DFT results

Q: What does DFT-HSE06 give for Ba2FeRuO6 [Fm-3m, no. 225]?
A: The mass density is 6.839 g/cc, the unit-cell parameter a is 8.002 angstrom and the mean bond length at the Ba site for 12-fold coordination is 2.829 angstrom.

Task: estimate the r2SCAN+D3(BJ)-ATM result for Pd2AgAl [P4/mmm].
Answer: V/N 14.9 Å³/atom